First-principles data

r²SCAN predicts that glassy Co–Zr (88 at.% Co and 12 at.% Zr) (remark: a learned potential made the glass) has a harmonic specific heat at 100 K of 0.230 J/(g K), a harmonic specific heat at 150 K of 0.303 J/(g K), a harmonic specific heat at 200 K of 0.339 J/(g K), a harmonic specific heat at 250 K of 0.358 J/(g K), a harmonic specific heat at 300 K of 0.369 J/(g K) and a harmonic specific heat at 400 K of 0.381 J/(g K).

r2SCAN+rVV10 gives SiCNH glass (atomic ratio Si:C:N:H = 49:12:15:24, ρ = 2.322 g/cm³) (remark: a learned potential made the glass) a harmonic specific heat at 100 K of 0.254 J/(g K), a harmonic specific heat at 150 K of 0.429 J/(g K), a harmonic specific heat at 200 K of 0.581 J/(g K), a harmonic specific heat at 250 K of 0.707 J/(g K), a harmonic specific heat at 300 K of 0.810 J/(g K) and a harmonic specific heat at 400 K of 0.960 J/(g K).

r2SCAN+rVV10 gives silicon-nitrogen glass (59 at.% Si and 41 at.% N, ρ = 2.867 g/cm³) (remark: a learned potential made the glass) a harmonic specific heat at 500 K of 0.916 J/(g K) and a harmonic specific heat at 600 K of 0.968 J/(g K).

r2SCAN+rVV10 gives amorphous Zr60W40 oxide (remark: a learned potential made the glass) a harmonic specific heat at 100 K of 0.161 J/(g K), a harmonic specific heat at 150 K of 0.239 J/(g K), a harmonic specific heat at 200 K of 0.298 J/(g K), a harmonic specific heat at 250 K of 0.343 J/(g K), a harmonic specific heat at 300 K of 0.376 J/(g K) and a harmonic specific heat at 400 K of 0.421 J/(g K).

r2SCAN+rVV10 gives TaLaAlOx glass (Ta:La:Al = 77:12:11) (remark: a learned potential made the glass) a harmonic specific heat at 500 K of 0.367 J/(g K) and a harmonic specific heat at 600 K of 0.380 J/(g K).

r2SCAN+rVV10 predicts that Ge–Te–Se glass (23 at.% Ge, 66 at.% Te and 11 at.% Se) (remark: a learned potential made the glass) has a harmonic specific heat at 100 K of 0.178 J/(g K), a harmonic specific heat at 150 K of 0.201 J/(g K), a harmonic specific heat at 200 K of 0.212 J/(g K), a harmonic specific heat at 250 K of 0.217 J/(g K), a harmonic specific heat at 300 K of 0.220 J/(g K) and a harmonic specific heat at 400 K of 0.223 J/(g K).

r2SCAN+rVV10 predicts that Al0.54Y0.32Sr0.14Ox glass (remark: a learned potential made the glass) has a harmonic specific heat at 500 K of 0.676 J/(g K) and a harmonic specific heat at 600 K of 0.704 J/(g K).

r2SCAN+rVV10 predicts that Al0.73La0.16Ti0.11Ox glass (remark: a learned potential made the glass) has a harmonic specific heat at 500 K of 0.754 J/(g K) and a harmonic specific heat at 600 K of 0.789 J/(g K).

r2SCAN+rVV10 gives amorphous Ge50Te33Se17 (remark: a learned potential made the glass) a harmonic specific heat at 100 K of 0.205 J/(g K), a harmonic specific heat at 150 K of 0.236 J/(g K), a harmonic specific heat at 200 K of 0.250 J/(g K), a harmonic specific heat at 250 K of 0.258 J/(g K), a harmonic specific heat at 300 K of 0.262 J/(g K) and a harmonic specific heat at 400 K of 0.266 J/(g K).

r2SCAN+rVV10 predicts that Si0.68Al0.19Zr0.13Ox glass (remark: a learned potential made the glass; the cells have voids) has a harmonic specific heat at 500 K of 0.872 J/(g K) and a harmonic specific heat at 600 K of 0.925 J/(g K).

r2SCAN+rVV10 predicts that In–Ga–Te–Se glass (14 at.% In, 8 at.% Ga, 73 at.% Te and 5 at.% Se) (remark: a learned potential made the glass) has a harmonic specific heat at 100 K of 0.173 J/(g K), a harmonic specific heat at 150 K of 0.191 J/(g K), a harmonic specific heat at 200 K of 0.199 J/(g K), a harmonic specific heat at 250 K of 0.203 J/(g K), a harmonic specific heat at 300 K of 0.205 J/(g K) and a harmonic specific heat at 400 K of 0.207 J/(g K).

r²SCAN gives glassy Fe–Ta–B (66 at.% Fe, 10 at.% Ta and 24 at.% B) (remark: a learned potential made the glass) a harmonic specific heat at 100 K of 0.190 J/(g K), a harmonic specific heat at 150 K of 0.267 J/(g K), a harmonic specific heat at 200 K of 0.315 J/(g K), a harmonic specific heat at 250 K of 0.346 J/(g K), a harmonic specific heat at 300 K of 0.367 J/(g K) and a harmonic specific heat at 400 K of 0.393 J/(g K).

r2SCAN+rVV10 predicts that zirconium titanium oxide glass (Ti/(Zr+Ti) = 0.1) (remark: a learned potential made the glass) has a harmonic specific heat at 100 K of 0.176 J/(g K), a harmonic specific heat at 150 K of 0.284 J/(g K), a harmonic specific heat at 200 K of 0.368 J/(g K), a harmonic specific heat at 250 K of 0.430 J/(g K), a harmonic specific heat at 300 K of 0.474 J/(g K) and a harmonic specific heat at 400 K of 0.531 J/(g K).

r2SCAN+rVV10 predicts that Ta0.61Mg0.39Ox glass (remark: a learned potential made the glass) has a harmonic specific heat at 100 K of 0.144 J/(g K), a harmonic specific heat at 150 K of 0.219 J/(g K), a harmonic specific heat at 200 K of 0.278 J/(g K), a harmonic specific heat at 250 K of 0.322 J/(g K), a harmonic specific heat at 300 K of 0.355 J/(g K) and a harmonic specific heat at 400 K of 0.399 J/(g K).

r²SCAN predicts that glassy Mo–Cu–Al (61 at.% Mo, 23 at.% Cu and 16 at.% Al) (remark: a learned potential made the glass; some cells are partly ordered) has a harmonic specific heat at 100 K of 0.188 J/(g K), a harmonic specific heat at 150 K of 0.245 J/(g K), a harmonic specific heat at 200 K of 0.274 J/(g K), a harmonic specific heat at 250 K of 0.289 J/(g K), a harmonic specific heat at 300 K of 0.298 J/(g K) and a harmonic specific heat at 400 K of 0.308 J/(g K).

r2SCAN+rVV10 gives Si-B-Ba-O-N glass (cation ratio Si:B:Ba = 84:10:6, N/(N+O) = 0.68) (remark: a learned potential made the glass) a harmonic specific heat at 500 K of 0.866 J/(g K) and a harmonic specific heat at 600 K of 0.928 J/(g K).

r2SCAN+rVV10 predicts that amorphous Si75Al25 oxynitride with 51% N (remark: a learned potential made the glass) has a harmonic specific heat at 100 K of 0.198 J/(g K), a harmonic specific heat at 150 K of 0.355 J/(g K), a harmonic specific heat at 200 K of 0.496 J/(g K), a harmonic specific heat at 250 K of 0.618 J/(g K), a harmonic specific heat at 300 K of 0.720 J/(g K) and a harmonic specific heat at 400 K of 0.872 J/(g K).

r2SCAN+rVV10 predicts that B0.44Ge0.36Si0.2Ox glass (remark: a learned potential made the glass) has a harmonic specific heat at 100 K of 0.260 J/(g K), a harmonic specific heat at 150 K of 0.378 J/(g K), a harmonic specific heat at 200 K of 0.478 J/(g K), a harmonic specific heat at 250 K of 0.563 J/(g K), a harmonic specific heat at 300 K of 0.636 J/(g K) and a harmonic specific heat at 400 K of 0.748 J/(g K).

r²SCAN gives amorphous Ni61Si39 (remark: a learned potential made the glass) a harmonic specific heat at 100 K of 0.246 J/(g K), a harmonic specific heat at 150 K of 0.350 J/(g K), a harmonic specific heat at 200 K of 0.412 J/(g K), a harmonic specific heat at 250 K of 0.449 J/(g K), a harmonic specific heat at 300 K of 0.472 J/(g K) and a harmonic specific heat at 400 K of 0.497 J/(g K).

r2SCAN+rVV10 predicts that amorphous Ti60Si20La14Hf6 oxide (remark: a learned potential made the glass) has a harmonic specific heat at 100 K of 0.207 J/(g K), a harmonic specific heat at 150 K of 0.325 J/(g K), a harmonic specific heat at 200 K of 0.418 J/(g K), a harmonic specific heat at 250 K of 0.490 J/(g K), a harmonic specific heat at 300 K of 0.546 J/(g K) and a harmonic specific heat at 400 K of 0.620 J/(g K).

r2SCAN+rVV10 gives TaTiSiOx glass (Ta:Ti:Si = 76:14:10) (remark: a learned potential made the glass) a harmonic specific heat at 500 K of 0.396 J/(g K) and a harmonic specific heat at 600 K of 0.412 J/(g K).

r²SCAN gives amorphous Fe72B16Zr12 (remark: a learned potential made the glass) a harmonic specific heat at 100 K of 0.229 J/(g K), a harmonic specific heat at 150 K of 0.315 J/(g K), a harmonic specific heat at 200 K of 0.364 J/(g K), a harmonic specific heat at 250 K of 0.395 J/(g K), a harmonic specific heat at 300 K of 0.414 J/(g K) and a harmonic specific heat at 400 K of 0.437 J/(g K).

r2SCAN+rVV10 predicts that Zn0.57Si0.3Ge0.13Ox glass (remark: a learned potential made the glass) has a harmonic specific heat at 100 K of 0.246 J/(g K), a harmonic specific heat at 150 K of 0.352 J/(g K), a harmonic specific heat at 200 K of 0.435 J/(g K), a harmonic specific heat at 250 K of 0.500 J/(g K), a harmonic specific heat at 300 K of 0.550 J/(g K) and a harmonic specific heat at 400 K of 0.621 J/(g K).

r2SCAN+rVV10 gives amorphous Al68Ti19Ba13 oxide (remark: a learned potential made the glass) a harmonic specific heat at 100 K of 0.218 J/(g K), a harmonic specific heat at 150 K of 0.348 J/(g K), a harmonic specific heat at 200 K of 0.458 J/(g K), a harmonic specific heat at 250 K of 0.548 J/(g K), a harmonic specific heat at 300 K of 0.618 J/(g K) and a harmonic specific heat at 400 K of 0.713 J/(g K).

r2SCAN+rVV10 predicts that Hf-Al-O-N glass (cation ratio Hf:Al = 71:29, N/(N+O) = 0.3) (remark: a learned potential made the glass) has a harmonic specific heat at 100 K of 0.118 J/(g K), a harmonic specific heat at 150 K of 0.178 J/(g K), a harmonic specific heat at 200 K of 0.228 J/(g K), a harmonic specific heat at 250 K of 0.267 J/(g K), a harmonic specific heat at 300 K of 0.296 J/(g K) and a harmonic specific heat at 400 K of 0.335 J/(g K).

r2SCAN+rVV10 gives amorphous Ge20Te45S35 (remark: a learned potential made the glass; the alloy has partly unmixed) a harmonic specific heat at 100 K of 0.198 J/(g K), a harmonic specific heat at 150 K of 0.236 J/(g K), a harmonic specific heat at 200 K of 0.258 J/(g K), a harmonic specific heat at 250 K of 0.270 J/(g K), a harmonic specific heat at 300 K of 0.278 J/(g K) and a harmonic specific heat at 400 K of 0.287 J/(g K).

r2SCAN+rVV10 predicts that amorphous Si57B43 oxide (remark: a learned potential made the glass; the cells have voids) has a harmonic specific heat at 500 K of 1.05 J/(g K) and a harmonic specific heat at 600 K of 1.14 J/(g K).

r2SCAN+rVV10 gives In0.38Sn0.34W0.18Si0.1Ox glass (remark: a learned potential made the glass) a harmonic specific heat at 100 K of 0.161 J/(g K), a harmonic specific heat at 150 K of 0.233 J/(g K), a harmonic specific heat at 200 K of 0.289 J/(g K), a harmonic specific heat at 250 K of 0.332 J/(g K), a harmonic specific heat at 300 K of 0.364 J/(g K) and a harmonic specific heat at 400 K of 0.407 J/(g K).

r2SCAN+rVV10 gives Ag–Se glass (24 at.% Ag and 76 at.% Se) (remark: a learned potential made the glass) a harmonic specific heat at 500 K of 0.287 J/(g K) and a harmonic specific heat at 600 K of 0.288 J/(g K).

r2SCAN+rVV10 predicts that P–Se–S glass (13 at.% P, 24 at.% Se and 63 at.% S) (remark: a learned potential made the glass) has a harmonic specific heat at 100 K of 0.311 J/(g K), a harmonic specific heat at 150 K of 0.394 J/(g K), a harmonic specific heat at 200 K of 0.448 J/(g K), a harmonic specific heat at 250 K of 0.483 J/(g K), a harmonic specific heat at 300 K of 0.506 J/(g K) and a harmonic specific heat at 400 K of 0.534 J/(g K).

r2SCAN+rVV10 predicts that Bi0.5Ti0.5Ox glass (remark: a learned potential made the glass) has a harmonic specific heat at 100 K of 0.159 J/(g K), a harmonic specific heat at 150 K of 0.227 J/(g K), a harmonic specific heat at 200 K of 0.279 J/(g K), a harmonic specific heat at 250 K of 0.316 J/(g K), a harmonic specific heat at 300 K of 0.343 J/(g K) and a harmonic specific heat at 400 K of 0.377 J/(g K).

r2SCAN+rVV10 predicts that La0.41Si0.4Zr0.19Ox glass (remark: a learned potential made the glass) has a harmonic specific heat at 500 K of 0.526 J/(g K) and a harmonic specific heat at 600 K of 0.547 J/(g K).